{"compound": "CaAlGa3", "space_group": "I-4m2", "method": "WC", "formation enthalpy [eV atom⁻¹]": -0.39}
{"compound": "triclinic Sc₂AsPSe₆Te₂", "space_group": "P1, triclinic", "method": "PET-OMat-S (machine-learned potential)", "lowest zone-center optical phonon frequency (negative if imaginary) [cm⁻¹]": 32.17}
{"compound": "cubic Hf₃TaN", "space_group": "Pm3̄m, cubic", "method": "DFT-LDA", "near-Fermi-level density of states (DOS, window half-width ≈ 0.2 eV) [states/eV per atom]": 0.541}
{"compound": "monoclinic Na₃YP₂O₈", "space_group": "C2/m, monoclinic", "method": "mTASK", "average electron effective mass [mₑ]": 2.28}
{"compound": "monoclinic HfZrSnSe₅Te", "space_group": "Cm, monoclinic", "method": "r²SCAN+D3(BJ)", "mean atomic volume [Å^3/atom]": 27.2}
{"compound": "Sn2Ge7Si3", "space_group": "P3m1", "system": "+1.5% shear strain between [1-100] and [11-20]", "method": "PET-OMat-S (machine-learned potential)", "lowest zone-center optical phonon frequency (negative if imaginary) [cm⁻¹]": 34.68}
{"compound": "SnHfSi2O8", "space_group": "C2/m", "method": "r2SCAN meta-GGA", "mean Hf-site bond distance (CN = 6) [Å]": 2.053}
{"compound": "tetragonal Pt₅AlSi", "space_group": "P4/mmm, tetragonal", "method": "PET-OMat-S (machine-learned potential)", "formation enthalpy [eV atom⁻¹]": -0.70}
{"compound": "RbAgPo", "space_group": "P4/nmm", "method": "DFT (PBEsol)", "remark": "doubtful: the gap is so narrow that the bands may be crossed or inverted", "theoretical energy band gap [eV]": 0.07}
{"compound": "orthorhombic Co₂RuSi₂", "space_group": "Fmmm, orthorhombic", "method": "r2SCAN meta-GGA", "mean atomic volume [Å^3/atom]": 12.1}
{"compound": "CaZrHf2O7", "space_group": "C2", "system": "+2% biaxial strain in the (001) plane, other dimensions held", "method": "HSE06 hybrid DFT", "remark": "without LO-TO splitting", "highest phonon wavenumber at q = 0 (without LO–TO splitting) [cm⁻¹]": 816}
{"compound": "MnRhPtZn", "space_group": "F-43m", "method": "HSE06 hybrid DFT", "mean atomic volume [Å^3/atom]": 14.3}
{"compound": "C3BrN", "space_group": "P21/m", "system": "at 3 GPa", "method": "r²SCAN+rVV10+SOC", "theoretical lowest direct bandgap [eV]": 3.340}
{"compound": "CaIrO3-type magnesium metasilicate", "system": "+3.38% shear strain between [010] and [100]", "method": "PBEsol+D3(BJ)", "strain energy [meV atom⁻¹]": 3.249, "shearing stress [GPa]": 3.837}
{"compound": "orthorhombic Tl₃VO₄ (thallium(I) orthovanadate)", "space_group": "Imm2, orthorhombic", "system": "-0.75% uniaxial strain along [100]", "method": "r2SCAN meta-GGA", "remark": "without LO-TO splitting", "highest phonon wavenumber at q = 0 (without LO–TO splitting) [cm⁻¹]": 834}
{"compound": "orthorhombic Pb₃Ge₂Sn", "space_group": "Imm2, orthorhombic", "method": "DFT-LDA", "formation enthalpy [eV atom⁻¹]": 0.20}
{"compound": "monoclinic HPbSI", "space_group": "C2/m, monoclinic", "method": "r²SCAN+rVV10", "mass density [g cm⁻³]": 5.930, "average nearest-neighbour interatomic distance [Å]": 2.159, "lattice constant a [Å]": 12.11, "b [Å]": 4.397, "lattice parameter c [Å]": 8.874, "cell angle beta (conventional cell) [degrees]": 119.5}
{"compound": "IrAl2", "space_group": "Fm-3m", "method": "HSE06 hybrid DFT", "remark": "doubtful: it includes the strain energy of another functional's geometry", "formation enthalpy [eV atom⁻¹]": -0.80}
{"compound": "YGe3", "space_group": "Cmcm", "system": "+2.4% biaxial strain in the (010) plane", "method": "r2SCAN meta-GGA", "near-Fermi-level density of states (DOS, window half-width ≈ 0.2 eV) [states/eV per atom]": 0.323, "strain energy [meV atom⁻¹]": 11.90, "⟨σ_∥⟩ (tension positive) [GPa]": 3.675}
{"compound": "Cs3Li3Bi2", "space_group": "R-3m", "method": "DFT (PBEsol)", "formation enthalpy [eV atom⁻¹]": -0.44}
{"compound": "orthorhombic Ca₃In₂Al", "space_group": "Cmmm, orthorhombic", "system": "on the lattice of Ca3In2Sn", "method": "rev-vdW-DF2", "near-Fermi-level density of states (DOS, window half-width ≈ 0.2 eV) [states/eV per atom]": 0.456}
{"compound": "PtPdAg4", "space_group": "Pmmm", "method": "AM05", "mean atomic volume [Å^3/atom]": 15.8}
{"compound": "monoclinic Pb₃CdS₄", "space_group": "C2/m, monoclinic", "method": "DFT-LDA", "transverse elastic wave velocity in the polycrystal [km/s]": 1.979, "θ_D from elastic constants [K]": 230.7}
{"compound": "rhombohedral Ni₆In₅Sn", "space_group": "R32, rhombohedral", "method": "DFT (PBEsol)", "mean atomic volume [Å^3/atom]": 17.0}